First-principles data

With HSE06 on r²SCAN geometries, we obtain for an H atom (of a hydroxyl; nearest O at 0.975 and 2.27 Å; its O has In at 2.21 Å (which has 5 O), In at 2.25 Å (6 O), In at 2.45 Å (6 O)) at interstitial H (charge +1; as a hydroxyl; nearest metals In at 2.6 Å, In at 2.6 Å, In at 2.6 Å, In at 2.7 Å and Zn at 2.8 Å) in non-crystalline In-Zn oxide of metal composition In:Zn = 2:1 (remark: such values missed their lab check, which had only other elements; a learned potential made the glass; includes a lasting rearrangement of the glass) a ²H QCC (C_Q) of 0.271 MHz and an EFG asymmetry parameter η of 0.03.
Calculations on an H atom (neighbours In at 1.93 Å (which has 5 O), In at 2.08 Å (5 O); nearest O at 2.81 and 2.84 Å) at an O vacancy holding one H (charge +1; as H on metal; the missing O was bonded to 4 In; nearest metals In at 2.1 Å, In at 2.2 Å, In at 2.3 Å, In at 2.8 Å and In at 3.8 Å) in amorphous In-Ga-Zn oxide (In:Ga:Zn = 4:1:1) with HSE06 on r²SCAN geometries (remark: such values missed their lab check, which had only other elements; a learned potential made the glass) yield a ²H QCC (C_Q) of 0.050 MHz and an EFG asymmetry parameter η of 0.14.
Calculations on an H atom (neighbours Zn at 1.75 Å (which has 3 O), In at 2.12 Å (5 O), Zn at 2.15 Å (4 O); nearest O at 2.75 and 2.92 Å) at an O vacancy holding one H (charge -1; as H on metal; the missing O was bonded to 1 In and 3 Zn; nearest metals Zn at 2.0 Å, Zn at 2.2 Å, In at 2.2 Å, Zn at 2.4 Å and Zn at 3.2 Å) in amorphous In-Ga-Zn oxide (In:Ga:Zn = 2:1:3) with DFT (r2SCAN) (remark: such values missed their lab check, which had only other elements; a learned potential made the glass; it may ionize in a larger cell; metals trap two of the electrons, and in HSE06 such forms are almost never as stable as charge +1) yield a ²H QCC (C_Q) of 0.033 MHz and an EFG asymmetry parameter η of 0.71.
With LAK on r²SCAN geometries, we obtain for an H atom (of a hydroxyl; nearest O at 0.984 and 1.86 Å; its O has Zn at 1.97 Å (which has 5 O), Zn at 2.16 Å (4 O), In at 2.22 Å (6 O)) at interstitial H (charge +1; as a hydroxyl; nearest metals Zn at 2.4 Å, In at 2.5 Å, Zn at 2.5 Å, Ga at 2.6 Å and Zn at 2.7 Å) in a-In–Ga–Zn–O with cation ratio In:Ga:Zn = 3:2:1 (remark: such values missed their lab check, which had only other elements; a learned potential made the glass) a ²H QCC (C_Q) of 0.232 MHz and an EFG asymmetry parameter η of 0.08.
Calculations on an H atom (neighbours Zn at 1.62 Å (which has 4 O), Zn at 1.70 Å (2 O); nearest O at 2.63 and 2.67 Å) at an O vacancy with one H 2.1 Å away (charge -1; as H on metal; the missing O was bonded to 1 Ga and 2 Zn; the metals nearest to the vacant site are Zn at 1.4 Å, Ga at 1.6 Å, Zn at 2.8 Å, Zn at 3.4 Å and Zn at 3.6 Å) in a-InGaZnO₄ with HSE06 on r²SCAN geometries (remark: such values missed their lab check, which had only other elements; a learned potential made the glass; metals trap two of the electrons, and in HSE06 such forms are almost never as stable as charge +1) yield a ²H QCC (C_Q) of 0.081 MHz and an EFG asymmetry parameter η of 0.21.
With DFT (r2SCAN), we obtain for an H atom (neighbours Ga at 1.75 Å (which has 4 O), Ga at 1.77 Å (4 O); nearest O at 2.56 and 2.69 Å) at an O vacancy holding two H (charge +2; as one H on metal and a hydroxyl; the missing O was bonded to 1 In and 2 Ga; nearest metals Ga at 1.8 Å, Ga at 2.0 Å, In at 2.6 Å, In at 3.3 Å and In at 3.3 Å) in non-crystalline In-Ga oxide of metal composition In:Ga = 2:1 (remark: such values missed their lab check, which had only other elements; a learned potential made the glass; includes a lasting rearrangement of the glass) a ²H QCC (C_Q) of 0.073 MHz and an EFG asymmetry parameter η of 0.08.
Calculations on an H atom (of a hydroxyl; nearest O at 1.022 and 1.51 Å; its O has Ga at 1.87 Å (which has 5 O), Zn at 2.05 Å (4 O)) at interstitial H (charge +1; as a hydroxyl; nearest metals Ga at 2.4 Å, Ga at 2.5 Å, Zn at 2.6 Å, Zn at 2.7 Å and Ga at 2.9 Å) in a-In–Ga–Zn–O with cation ratio In:Ga:Zn = 1:3:6 with HSE06 on r²SCAN geometries (remark: such values missed their lab check, which had only other elements; a learned potential made the glass) yield a ²H QCC (C_Q) of 0.146 MHz and an EFG asymmetry parameter η of 0.10.
Calculations on an H atom (neighbours Ga at 1.63 Å (which has 3 O), In at 1.96 Å (4 O); nearest O at 2.59 and 2.60 Å) at interstitial H (charge -1; as H on metal; nearest metals Ga at 1.6 Å, In at 2.0 Å, Zn at 3.0 Å, Ga at 3.1 Å and In at 3.5 Å) in a-In–Ga–Zn–O with cation ratio In:Ga:Zn = 2:3:1 with HSE06 on r²SCAN geometries (remark: such values missed their lab check, which had only other elements; a learned potential made the glass; usually not the lowest form at this charge; includes a lasting rearrangement of the glass) yield a ²H QCC (C_Q) of 0.072 MHz and an EFG asymmetry parameter η of 0.32.
Calculations on an H atom (of a hydroxyl; nearest O at 0.976 and 1.97 Å; its O has Zn at 2.08 Å (which has 5 O), In at 2.16 Å (6 O)) at interstitial H (charge +1; as a hydroxyl; nearest metals In at 2.4 Å, In at 2.4 Å, Ga at 2.4 Å, Zn at 2.6 Å and Zn at 3.2 Å) in a-In–Ga–Zn–O with cation ratio In:Ga:Zn = 3:1:2 with HSE06 on r²SCAN geometries (remark: such values missed their lab check, which had only other elements; a learned potential made the glass) yield a ²H QCC (C_Q) of 0.260 MHz and an EFG asymmetry parameter η of 0.06.
With LAK on r²SCAN geometries, we obtain for an H atom (neighbours Ga at 1.69 Å (which has 4 O), In at 2.30 Å (5 O), In at 2.32 Å (5 O); nearest O at 2.66 and 2.72 Å) at an O vacancy holding one H (charge +1; as H on metal; the missing O was bonded to 3 In and 1 Ga; nearest metals Ga at 1.8 Å, In at 2.2 Å, In at 2.3 Å, In at 2.8 Å and Ga at 3.4 Å) in amorphous In-Ga oxide (In:Ga = 3:1) (remark: such values missed their lab check, which had only other elements; a learned potential made the glass) a ²H QCC (C_Q) of 0.052 MHz and an EFG asymmetry parameter η of 0.32.
With HSE06 on r²SCAN geometries, we obtain for an H atom (neighbours Zn at 1.60 Å (which has 3 O), Zn at 1.78 Å (2 O); nearest O at 2.85 and 2.91 Å) at an O vacancy holding two H (charge 0; as two H on metals; the missing O was bonded to 4 Zn; nearest metals Zn at 1.6 Å, Zn at 1.8 Å, Zn at 2.3 Å, Zn at 2.6 Å and Zn at 3.4 Å) in non-crystalline Ga-Zn oxide of metal composition Ga:Zn = 1:2 (remark: such values missed their lab check, which had only other elements; a learned potential made the glass) a ²H QCC (C_Q) of 0.064 MHz and an EFG asymmetry parameter η of 0.37.
Calculations on an H atom (of a hydroxyl; nearest O at 0.995 and 1.79 Å; its O has Zn at 2.07 Å (which has 4 O), In at 2.15 Å (5 O), In at 2.35 Å (6 O)) at an O vacancy holding two H (charge +2; as one H on metal and a hydroxyl; the missing O was bonded to 2 In and 2 Zn; nearest metals Zn at 1.8 Å, In at 2.4 Å, In at 2.4 Å, Zn at 2.8 Å and Zn at 3.6 Å) in non-crystalline In-Zn oxide of metal composition In:Zn = 1:5 with DFT (r2SCAN) (remark: such values missed their lab check, which had only other elements; a learned potential made the glass) yield a ²H QCC (C_Q) of 0.205 MHz and an EFG asymmetry parameter η of 0.05.
With LAK on r²SCAN geometries, we obtain for an H atom (neighbours Ga at 1.59 Å (which has 3 O), Ga at 1.93 Å (5 O); nearest O at 2.46 and 2.58 Å) at an O vacancy holding one H (charge -1; as H on metal; the missing O was bonded to 1 In and 3 Ga; nearest metals Ga at 1.8 Å, Ga at 2.0 Å, In at 2.5 Å, Ga at 2.5 Å and Ga at 3.1 Å) in a-In–Ga–Zn–O with cation ratio In:Ga:Zn = 1:4:1 (remark: such values missed their lab check, which had only other elements; a learned potential made the glass; metals trap two of the electrons, and in HSE06 such forms are almost never as stable as charge +1) a ²H QCC (C_Q) of 0.089 MHz and an EFG asymmetry parameter η of 0.12.
With HSE06 on r²SCAN geometries, we obtain for an H atom (neighbours Ga at 1.56 Å (which has 3 O), Zn at 2.09 Å (4 O); nearest O at 2.52 and 2.67 Å) at interstitial H (charge -1; as H on metal; nearest metals Ga at 1.6 Å, Zn at 2.1 Å, Ga at 2.9 Å, Zn at 3.0 Å and Zn at 3.3 Å) in non-crystalline Ga-Zn oxide of metal composition Ga:Zn = 1:1 (remark: such values missed their lab check, which had only other elements; a learned potential made the glass; usually not the lowest form at this charge) a ²H QCC (C_Q) of 0.083 MHz and an EFG asymmetry parameter η of 0.06.